According to r²SCAN, Ta7Ni in Im-3m, no. 229 (+2.25% biaxial strain in the (110) plane) has an average volume per atom of 17.4 A^3/atom.
At the PET-OMat-S (machine-learned potential) level, BaAg2GeSi in I4mm, no. 107 shows a bulk modulus K of 57 GPa.
At the HSE06 level, Co3Pt2Cu2 in C2/m, no. 12 shows a density of states N(E) averaged over approximately E_F ± 0.2 eV of 0.309 states/eV per atom, a spin polarization near E_F of -33.71 % and a maximum atom-resolved spin moment of 2.213 Bohr magnetons.
At the HSE06 level, scheelite-type LuVO4 in I41/a, no. 88 (+2.4% uniaxial strain along [100]) shows a theoretical minimum direct energy gap of 4.045 eV. In experiments on unstrained LuVO4 (I41/amd), the band gap is 3.8 eV (single crystal).